We ran ωB97X-D3(BJ) on an intermediate in the gas-phase ligand-exchange reaction TaBr5 + Al(N(CH3)2)3 → Ta(N(CH3)2)Br4 + Al(N(CH3)2)2Br (singlet, with both the old and the new bonds) and found that its Al-Br distance (bond that the reaction forms) is 2.43 Å and its Al-Br Mayer bond order (bond that the reaction forms) is 0.60.